Within vdW-DF-C09, a (010)-oriented Ag1 Al1 Cu1 surface (P21/m, monoclinic) (8.8 Å thick) is found to have a surface energy of 1.41 J/m2. Within WC, a (110)-oriented Ag1 Au1 Mg2 surface (Fm-3m, cubic) (13.9 Å thick) (remark: doubtful: it includes the strain energy of another functional's geometry) is found to have a surface energy of 0.97 J/m2. Within PET-OMat-S (machine-learned potential), a (110)-oriented Cu2 Ni1 Zn3 surface (P4/mmm, tetragonal) (7.6 Å thick) is found to have a surface energy of 1.33 J/m2. a (110)-oriented Cr1 Mo3 Nb4 surface (P4/mmm, tetragonal) (4.5 Å thick) was studied in DFT (r2SCAN) (remark: doubtful: it includes the strain energy of another functional's geometry), where its surface energy equals 2.60 J/m2. The (101) surface of L10 AuCu (P4/mmm) (19.9 Å film) was studied in hybrid DFT (HSE06) (remark: doubtful: it includes the strain energy of another functional's geometry), where its surface energy equals 1.05 J/m2. The (10-11) surface of Ca4Pd2Au (R-3m) (12.7 Å film) was studied in vdW-DF3-opt1 (remark: doubtful: it includes the strain energy of another functional's geometry), where its surface energy equals 0.86 J/m2. a (001)-oriented Au1 Fe2 Pd6 surface (Fmmm, orthorhombic) (11.7 Å thick) was studied in EAM (force field), where its surface energy equals 1.67 J/m2. a (010)-oriented Pb3 S2 Se1 surface (Immm, orthorhombic) (12.0 Å thick) was studied in r2SCAN+SOC (remark: doubtful: it includes the strain energy of another functional's geometry), where its surface energy equals 0.15 J/m2.